film of cubic GaP (111)B on cubic C (111) by r2SCAN+rVV10 → shortest distance across 1.86 Å
film of hexagonal Co (0001) on cubic PbF$_2$ (111) by r2SCAN+rVV10 → shortest distance across 2.07 Å, interface dipole 1.05 eV
Pm-3m PrCd(110) on Pnma Sb2S3(100) by r2SCAN+rVV10 → shortest distance across 2.67 Å, interface dipole -0.856 eV
film of rhombohedral PtTe (0001) on cubic NaBr (110) by r2SCAN+rVV10 → shortest distance across 3.36 Å, interface dipole 0.0413 eV
film of rhombohedral CaSnF$_6$ (01$\bar{1}$2) on orthorhombic BiTaO$_4$ (100), lattice match 2 by r2SCAN+rVV10 → shortest distance across 2.19 Å
film of tetragonal IrO$_2$ (110) on cubic BaZrO$_3$ (100) by r2SCAN+rVV10 → shortest distance across 2.01 Å, interface dipole 1.77 eV
film of cubic TiC (100) on cubic MgO (100) by r2SCAN+rVV10 → shortest distance across 2.25 Å, interface dipole 1.54 eV
film of cubic Ge (100) on tetragonal CaGeN$_2$ (001) by r2SCAN+rVV10 → shortest distance across 1.83 Å
film of cubic HoTl (110) on orthorhombic AlGaN$_2$ (100) [wurtzite (11-20)], lattice match 2 by r2SCAN+rVV10 → shortest distance across 2.26 Å, interface dipole -0.507 eV
P-3m1 Ta2C(10-10) on P41212 TeO2(101) by r2SCAN+rVV10 → shortest distance across 1.87 Å, interface dipole -0.624 eV
Im-3m Fe(100) on P4/nmm BiOCl(001) by r2SCAN+rVV10 → shortest distance across 2.68 Å, interface dipole -0.469 eV
film of tetragonal WSi$_2$ (101) on hexagonal AlN (0001)A, lattice match 2 by r2SCAN+rVV10 → shortest distance across 1.83 Å
film of trigonal TiSe$_2$ (0001) on rhombohedral Al$_2$O$_3$ (0001) by r2SCAN+rVV10 → shortest distance across 2.73 Å, interface dipole -0.255 eV
film of cubic Co$_2$MnSi (111) on cubic CaF$_2$ (111) by r2SCAN+rVV10 → shortest distance across 2.06 Å, interface dipole 1.15 eV
film of cubic LuRh$_2$ (110) on cubic DyNiSb (110) by r2SCAN+rVV10 → shortest distance across 2.32 Å, interface dipole 0.586 eV
Pm-3m TbHg(100) on Fm-3m NaCl(100) by r2SCAN+rVV10 → shortest distance across 2.88 Å, interface dipole 1.65 eV
film of cubic Li$_2$S (111) on cubic Si (111) by r2SCAN+rVV10 → shortest distance across 2.94 Å
film of cubic Ag (110) on cubic ZnSe (110) by r2SCAN+rVV10 → shortest distance across 2.60 Å, interface dipole -0.618 eV
film of hexagonal Co (0001) on trigonal MgCl$_2$ (0001) by r2SCAN+rVV10 → shortest distance across 3.20 Å, interface dipole 0.880 eV
film of hexagonal Sm (0001) on cubic BP (110) by r2SCAN+rVV10 → shortest distance across 2.48 Å, interface dipole -2.12 eV
film of hexagonal HfB$_2$ (0001) on hexagonal AlN (0001)A by r2SCAN+rVV10 → shortest distance across 2.06 Å, interface dipole -0.408 eV
film of hexagonal Mg (0001) on cubic CaS (100) by r2SCAN+rVV10 → shortest distance across 2.62 Å, interface dipole 1.12 eV
film of tetragonal Ti$_5$Te$_4$ (110) on orthorhombic MoO$_3$ (100) by r2SCAN+rVV10 → shortest distance across 1.88 Å, interface dipole -2.68 eV
Fm-3m Al(111) on R-3m BaTiF6(11-20) by r2SCAN+rVV10 → shortest distance across 1.91 Å, interface dipole -0.487 eV
film of cubic HfN (100) on hexagonal AlN (10$\bar{1}$0) by r2SCAN+rVV10 → shortest distance across 2.29 Å, interface dipole -1.28 eV
film of orthorhombic SrN$_6$ (001) on orthorhombic Zn$_2$SnO$_4$ (001) [spinel (100)] by r2SCAN+rVV10 → shortest distance across 1.99 Å
Fm-3m Ag(110) on P-1 In4Sn3O12(001) by r2SCAN+rVV10 → shortest distance across 2.23 Å, interface dipole -0.894 eV
Pnma Co2Si(001) on F-43m AlSb(110) by r2SCAN+rVV10 → shortest distance across 2.23 Å, interface dipole 0.468 eV
film of hexagonal Ta$_2$AlC (0001) on orthorhombic AlGaN$_2$ (010) [wurtzite (10-10)] by r2SCAN+rVV10 → shortest distance across 2.06 Å, interface dipole 0.804 eV
P4/mmm PdHg(101) on R-3m BaTiF6(01-12) by r2SCAN+rVV10 → shortest distance across 2.35 Å, interface dipole 0.262 eV
film of orthorhombic LaRh (111) on cubic MgO (100), lattice match 2 by r2SCAN+rVV10 → shortest distance across 2.55 Å, interface dipole 1.15 eV
Im-3m Fe(110) on P42/mnm ZnF2(100), fit 2 by r2SCAN+rVV10 → shortest distance across 2.03 Å, interface dipole -0.681 eV